DFT results

Compound; Space group; Case; Functional; Remark; Result
SnGe2Si5; P3m1; under biaxial strain of +1.6% in the (0001) plane, other dimensions fixed; revTPSS; -; "DOS within ~0.2 eV of E_F 0.120 states/eV per atom; energy relative to the unstrained structure 0.532 meV per atom; mean biaxial stress (tension positive) 2.931 GPa"
L10 InMg; -; under biaxial strain of +2% in the (110) plane, other dimensions fixed; AM05; -; "DOS within ~0.2 eV of E_F 0.409 states/eV per atom; average v_F 12.80 10⁵ m/s; energy relative to the unstrained structure 6.130 meV per atom; mean biaxial stress (tension positive) 1.992 GPa"
AlAgPtRu; F-43m; -; AM05; -; "DOS within ~0.2 eV of E_F 0.923 states/eV per atom; average v_F 3.334 10⁵ m/s"
TaGeSi; Fdd2; [100] axis strained uniaxially by +1.5%; SCAN; -; DOS within ~0.2 eV of E_F 0.282 states/eV per atom
W3Ta; Pm-3n; +2% biaxial strain parallel to (110); DFT (LDA); -; "DOS within ~0.2 eV of E_F 0.679 states/eV per atom; energy relative to the unstrained structure 15.67 meV per atom; mean biaxial stress (tension positive) 7.680 GPa"
TaTiC2; P4/mmm; -; optB86b-vdW; -; "DOS within ~0.2 eV of E_F 0.302 states/eV per atom; average v_F 6.758 10⁵ m/s"
Sn2Ni2Cu3Ag; Pmm2; uniaxially strained by +1.5% along [100], zero transverse strain; DFT-r2SCAN; -; "DOS within ~0.2 eV of E_F 0.427 states/eV per atom; energy relative to the unstrained structure 1.737 meV per atom; uniaxial stress (tension positive) 2.756 GPa"
rocksalt lanthanum arsenide; -; +4.5% biaxial strain parallel to (001); vdW-DF-cx; doubtful; DOS within ~0.2 eV of E_F 0.098 states/eV per atom
WCrN2; Pmm2; -; DFT-r2SCAN; doubtful; "DOS within ~0.2 eV of E_F 0.623 states/eV per atom; average v_F 3.340 10⁵ m/s"
GeW2; I4/mmm; -; DFT-PBEsol; -; "DOS within ~0.2 eV of E_F 0.838 states/eV per atom; average v_F 3.984 10⁵ m/s"
ScMg2AsO2; I4/mmm; P = 4 GPa; DFT-PBE; -; DOS within ~0.2 eV of E_F 0.019 states/eV per atom
MnTiSi2; P2_1; -; DFT-PBEsol; -; "DOS within ~0.2 eV of E_F 0.640 states/eV per atom; DOS spin polarization near E_F 5.05 %; maximum spin magnetic moment on a single atom 0.584 Bohr magnetons"